crystal	space group	case	theory	reflectance R at λ = 589 nm [%]	refractive index n (λ = 589 nm)	extinction coefficient k at 589 nm	refractive index n (λ = 193 nm)	extinction coefficient k at 193 nm
CdI2-type NiO2	-	point defect As_{O}, on 1 of 18 sublattice sites	rev-vdW-DF2	48.07	3.511	2.587	1.002	1.492
MgV3O4F4	Pm	neutral O vacancy (site 1 of 4), 24-atom cell	DFT (r2SCAN)	6.738	1.614	0.300	1.976	0.671